DFT results

With r2SCAN on r2SCAN+rVV10 geometries, we obtain for one H2 molecule in non-crystalline Ga$_{2}$O$_{3}$ (at the migration bottleneck of one glass model, inside a ring with 4 Ga and 4 O members, centred 1.98 Å from the nearest atom before gas insertion, tightest contact 1.89 Å from guest H to host O) (remark: not checked against measurements; a learned potential made the glass; for the intact gas, which may also react with the glass) a permeation activation energy E$_{P}$ (maximum along the most favorable pathway through the glass, measured from the free gas) of 1.60 eV.
With rev-vdW-DF2 on r2SCAN+rVV10 geometries, we obtain for one rhodium atom on an unsupported 1T-TiS$_{2}$ monolayer with two sulfur vacancies, one on each side, at the closest possible distance (remark: not checked against measurements; the empty opening is metastable; assumes that the spin changes freely) a through-plane migration barrier across the sheet from the deepest site of 0.70 eV.
Calculations on an O-on-C substitution next to a S-on-C substitution in 4H-CSi (4H host, C1-symmetric defect of net charge +1) with r²SCAN (remark: may depend on the cell's size and k-points) yield an average distance between the defect O atom and 2 neighboring Si atoms of 1.788 Å and a net integrated spin magnetization of 1 μB.
Calculations on Zr(NMe2)4 adsorbed on bare Ni(111) (coverage 1.20 per nm², intact) with r2SCAN+rVV10 yield a distortion energy of the surface on adsorption of 0.76 eV, an adsorbate preparation energy of 1.93 eV, an adsorbate-surface interaction energy relative to the deformed fragments of -5.68 eV and a change in nonlocal dispersion energy on adsorption of -1.38 eV.